Computed values

At the DFT (r2SCAN) level, ScZr2VN4 (space group I4/mmm) shows a ΔE<sub>f</sub> of -1.8 eV per atom. According to DFT (r2SCAN), NaLi<sub>2</sub>In<sub>3</sub>Rh<sub>4</sub>F<sub>24</sub> (space group #148) has a ΔE<sub>f</sub> of -2.4 eV per atom. At the DFT (r2SCAN) level, CsC<sub>6</sub> (space group #166) shows a ΔE<sub>f</sub> of -0.1 eV per atom. At the DFT (r2SCAN) level, Pt<sub>4</sub>Bi<sub>3</sub>Sb<sub>5</sub> (space group #1) shows a ΔE<sub>f</sub> of -0.4 eV per atom. At the DFT (r2SCAN) level, CaPt<sub>3</sub> (space group #221) shows a ΔE<sub>f</sub> of -0.6 eV per atom. According to DFT (r2SCAN), Cr4AlB5 (space group Cmcm) has a ΔE<sub>f</sub> of -0.4 eV per atom. At the DFT (r2SCAN) level, Cu<sub>2</sub>Co<sub>2</sub>Te<sub>5</sub>Se (space group #59) shows a ΔE<sub>f</sub> of -0.1 eV per atom. At the DFT (r2SCAN) level, Li<sub>2</sub>Zr<sub>3</sub>Sn<sub>3</sub>N (space group #193) shows a ΔE<sub>f</sub> of -0.8 eV per atom. According to DFT (r2SCAN), InAl4P5 (space group Cmc21) has a ΔE<sub>f</sub> of -0.7 eV per atom. At the DFT (r2SCAN) level, YPd<sub>3</sub>Ag<sub>2</sub>Hg (space group #65) shows a ΔE<sub>f</sub> of -0.5 eV per atom. At the r²SCAN+rVV10 level, RbLa<sub>4</sub>Sb<sub>2</sub>AsTe<sub>2</sub> (space group #160) shows a ΔE<sub>f</sub> of -1.6 eV per atom. At the r²SCAN+rVV10 level, CsY3Ga2Te4 (space group P2/m) shows a ΔE<sub>f</sub> of -1.3 eV per atom. At the DFT (r2SCAN) level, CaPbAlNbO<sub>6</sub> (space group #146) shows a ΔE<sub>f</sub> of -2.8 eV per atom. At the DFT (r2SCAN) level, NaTa12Nb4W5Te2 (space group P4/mmm) shows a ΔE<sub>f</sub> of -0.1 eV per atom. According to DFT (r2SCAN), LiLa2CuO2Se2 (space group P4/nmm) has a ΔE<sub>f</sub> of -2.5 eV per atom. According to DFT (r2SCAN), Sr<sub>2</sub>IrGa<sub>3</sub> (space group #187) has a ΔE<sub>f</sub> of -0.6 eV per atom.